Computed values

Calculations on tetragonal Hf2Ru5SiB2 (P4/mbm) with DFT (r2SCAN) yield a colour CIELAB (L*) of 73, a colour CIELAB (a*) of 2, a colour CIELAB (b*) of -2 and a colour CIELAB (C*) of 3.

Calculations on hexagonal SrZn5 (P6/mmm) with DFT (r2SCAN) yield a width of hyperbolic range of 0.00 eV and a mean interband ε2 from 800 to 2500 nm of 25.

Calculations on CaFeSi2O6 (C2/c) with hybrid DFT (HSE06) yield a calculated least direct gap of 3.63 eV.

With DFT (r2SCAN), we obtain for orthorhombic Cs2LiLa(BO3)2 (Pbcm) an elastic constant (C44) of 18.4 GPa, an elastic constant (C55) of 25.5 GPa and an elastic constant (C66) of 23.6 GPa.

Calculations on monoclinic InAlS2 (C2/m) with r²SCAN+rVV10 yield a hole mass (at 2° from the normal to the bc plane) of 0.21 m_e, a hole mass (at 2° from c) of 0.38 m_e and a hole mass (along b) of 1.7 m_e.

With DFT (r2SCAN), we obtain for monoclinic HfPd6Au2 (C2/m) an interband ε2 (0.5 eV) of 72, an interband ε2 (0.75 eV) of 62, an interband ε2 (1 eV) of 42, an interband ε2 (1.25 eV) of 35, an interband ε2 (1.5 eV) of 32 and an interband ε2 (2 eV) of 21.

Calculations on BaSn2Te3 (Pmc21) with r²SCAN+rVV10 yield a calculated least direct gap of 0.79 eV and a calculated band gap with spin-orbit coupling of 0.67 eV.

With r²SCAN+rVV10 shifted to the HSE06 gap, we obtain for C15H16O5 (P-1) an onset of direct absorption at 1 per μm of 3.51 eV, a calculated onset above band gap of 0.03 eV, an onset of direct absorption at 10 per μm of 3.53 eV, a direct absorption at 589 nm of 0.00 per μm and an efficiency of an ideal solar cell 0.5 μm thick by direct absorption of 1.0 %.